DFT results

compound & space group & functional & ΔH_f [eV atom⁻¹] \\
\hline
tetragonal Ni5PdFe2 & #139 & PET-OMat-S (machine-learned potential) & -0.1 \\
orthorhombic K2HfH2F4 & #38 & PBEsol & -2.4 \\
Hg5S2Te3 & I-4m2 & r2SCAN & -0.2 \\
orthorhombic YSc2Ti3Pt3 & #38 & r2SCAN+D3(BJ) & -0.9 \\